| crystal | space group | method | H s component of N(EF) [per eV per atom of any kind] |
|---|---|---|---|
| NaMgNiH₆ | No. 216 | r²SCAN | 0.106 |
| Li₃NiH₆ | No. 225 | r²SCAN | 0.045 |